Calculated properties

According to r²SCAN+rVV10, C12H9NO4S2 [P-1] has a number of electrons in occupied 2p states per C atom of 2.9, a barycentre of the filled part of the C 2p band referenced to the valence band edge E_v of -4.10 eV, a number of electrons in occupied 1s states per H atom of 0.7, a barycentre of the filled part of the H 1s band referenced to the valence band edge E_v of -5.25 eV, a number of electrons in occupied 2p states per O atom of 4.8 and a barycentre of the filled part of the O 2p band referenced to the valence band edge E_v of -2.88 eV. At the DFT-r2SCAN level, La5O12Pd2 [C2/m] shows a number of electrons in occupied 2p states per O atom of 4.7 and an occupied O 2p band center relative to the Fermi level of -1.90 eV.